Formula; Symmetry; Case; Method; Result
Ni2AgPb; #139; -; GGA-PBEsol; density of states within about 0.4 eV of the Fermi level 0.639 states/eV per atom
YLu; #164; periodic 2/2 multilayer; r2SCAN+SOC; density of states within about 0.4 eV of the Fermi level 1.536 states/eV per atom
Ti3Al; Pmmn; -; rMS-RPBEl; density of states within about 0.4 eV of the Fermi level 0.975 states/eV per atom
B2 VRu; -; -; GGA-PBEsol; density of states within about 0.4 eV of the Fermi level 1.627 states/eV per atom
HfTaTe2Se2; #8; -; r2SCAN+rVV10; density of states within about 0.4 eV of the Fermi level 0.432 states/eV per atom
BaLaLuO2; #59; periodic 2/2 multilayer; r²SCAN; density of states within about 0.4 eV of the Fermi level 0.719 states/eV per atom
Ca2MgGa7; #115; -; DFT-LDA; density of states within about 0.4 eV of the Fermi level 0.249 states/eV per atom
Ta5V5Ru2; #51; periodic 2/2 multilayer; r²SCAN; density of states within about 0.4 eV of the Fermi level 0.827 states/eV per atom
InGa3PNAs2; #25; periodic 1/1 multilayer; GGA-PBEsol; density of states within about 0.4 eV of the Fermi level 0.094 states/eV per atom
LaYScGaC; Pmm2; 2 + 2 superlattice; GGA-PBEsol; density of states within about 0.4 eV of the Fermi level 0.545 states/eV per atom
FeCo4Pd3; #139; -; PBEsol+SOC; "density of states within about 0.4 eV of the Fermi level 1.084 states/eV per atom; largest spin moment on one atom 2.752 μB; largest orbital moment on one atom, in size 0.097 μB"
ScTiCuAl3; #156; periodic 1/1 multilayer; r²SCAN; density of states within about 0.4 eV of the Fermi level 0.503 states/eV per atom